At the DFT (r2SCAN) level, V2NbHfN4 in P4/mmm, No. 123 shows a net spin moment of 0.49 μB/atom.